amorphous indium gallium oxide with an atomic In:Ga ratio of 1:1, Ga atom (bonded to 4 O; 2.87 Å from the defect) at interstitial H (charge +1; as a hydroxyl; nearest metals Ga at 2.4 Å, In at 2.6 Å, Ga at 2.9 Å, In at 3.0 Å and In at 3.2 Å) by LAK on r2SCAN geometries (remark: such values missed their lab check; a learned potential made the glass) -> NQCC C_Q for Ga-71 11.8 MHz
loss of one H atom from adsorbed NCHO to the Cu(111) surface, leaving NCO* and H* by RPBE//rev-vdW-DF2 -> activation energy (Ea) relative to the adsorbed reactant state 0.90 eV
gaseous LuBr3, name: lutetium tribromide by ωB97X-D3(BJ) -> Lu partial atomic charge (Hirshfeld) 0.75 e, Hirshfeld partial charge on each bromine atom -0.25 e
α-cristobalite SiO2(101) slab with single (Q3) silanols at a coverage of 4.9 nm⁻², C atom (in C6H18HfN3; bonded to 3 H and N; one of 6 alike) of the adsorbed product of the step O-H* + HfCp(NMe2)3 → O-Hf(NMe2)3* + CpH, 0.61 nm⁻² coverage by HSE06 ΔSCF on r2SCAN+rVV10 geometries (remark: its lab check passed, but had no case like this; the product may have lower forms) -> C 1s XPS binding energy referred to the vacuum level of the surface before adsorption and calibrated to a single measured peak 290.81 eV